Calculated properties

Task: estimate the PET-MAD-S 1.6 (machine-learned potential) result for Pd2AuAgSn (space group #156) (remark: without LO-TO splitting).
Answer: highest zone-center phonon 193 cm⁻¹